W3MoO12 (space group P4/mmm, tetragonal), +2% biaxial strain in the (110) plane, other dimensions held / HSE06@PBE / theoretical smallest valence-to-conduction band gap at the same k-point 1.844 eV
CaH2O2, two-dimensional (2D) nanosheet, +3% biaxial strain in its plane / PW91 / theoretical smallest valence-to-conduction band gap at the same k-point 3.679 eV